Simulation summary

1. orthorhombic W₂Nb₃Ni (Pmmm): PBEsol electronic DOS in a window of about ±0.2 eV centered on the Fermi energy 0.839 states/eV per atom